Simulation summary

tetragonal NiTa7 [P4/mmm], constrained to the TiTa7 lattice by HSE06 -> computed electronic band gap 0.00 eV